Simulation summary

compound, functional, remark, "relative energy of substitutional Ni, referenced to the most stable Ni state there [eV]", energy of the Ni_Ru–V_Ru pair relative to the most stable Ni state there [eV], "relative energy of the Ni interstitial or interstitialcy, referenced to the most stable Ni state there [eV]"
Ni diffusion along the (10-12)[1-210] symmetric tilt grain boundary in hcp Ru, DFT (r2SCAN), this method missed its lab check, 0.00, 1.40, 3.16